Simulation summary

We ran HSE on the F–Zn complex (F_O–Zn_In) in bixbyite In2O3 (Ia-3) (charge +1, spin 1/2, on the In site with 6 O at a mean 2.19 Å, about C1 symmetry, nucleus: In with 6 O at 2.12 to 2.39 Å, 4.78 Å from the atom with the most spin) and found that its quadrupole coupling eQVzz/h of ¹¹⁵In is -113 MHz, its field-gradient asymmetry η is 0.17, its net spin on the atom (in its Voronoi cell) is -0.003 electrons, its net s spin on the atom (in its PAW sphere) is -0.006 electrons, its net p spin on the atom (in its PAW sphere) is -0.004 electrons and its net d spin on the atom (in its PAW sphere) is 0.005 electrons.